Computed values

[MVS] YGaCO in R-3m: calculated smallest direct gap = 2.133 eV